Computed values

the gas-phase dissociation iPr-fmd → (CH3)2CHNCH + NiPr, parent molecule: the neutral radical of the N,N'-diisopropylformamidinato ligand
functional: r²SCAN-D4//ωB97X-D3(BJ)
remark: not checked against measurements
bond dissociation energy (BDE) at 0 K: 3.58 eV

AsH2 + AsH2 dissociation channel of the isolated As2H4 molecule, parent molecule: diarsane
functional: CCSD(T)//ωB97X-D3(BJ)
remark: not checked against measurements
bond dissociation energy (BDE) at 0 K: 1.97 eV

reaction Si(CF3)Cl3(g) → SiCl3(g) + CF3(g)
functional: r²SCAN-D4//ωB97X-D3(BJ)
remark: not checked against measurements
bond dissociation energy (BDE) at 0 K: 3.29 eV

reaction FeI(CO)4(g) → FeI(CO)3(g) + CO(g)
functional: PBE0-D3(BJ)//ωB97X-D3(BJ)
remark: not checked against measurements; a ground state's spin is unsure
bond dissociation energy (BDE) at 0 K: 1.15 eV